First-principles data

- MgY2GeO6 [R-3], (11-20) surface, 5.4 Å film: DFT (PBEsol) valence band maximum below the vacuum level 6.3 eV
- ScIn5N6 [P31m, no. 157], point defect As(N) (site 2 of 3), sublattice concentration 1/18: vdW-DF-cx (remark: doubtful: it includes the strain energy of another functional's geometry) substitution energy E_sub 1.7 eV
- Pb3Sn2HgTe6 [Pm, no. 6], point defect As(Te) (next to 5 Pb and 1 Sn), sublattice concentration 1/12: HSE06 hybrid DFT (remark: doubtful: the cells may differ in a second way, such as a distortion that only some of them made, so their differences needn't come from the stated change) D(E) averaged from about 0.4 eV below to about 0.4 eV above E_F 0.253 states/eV per atom
- SnSSe [P2/m, no. 10], isolated sheet, 1-layer-thick film: HSE06+D3 energy of cleavage 0.2 J/m²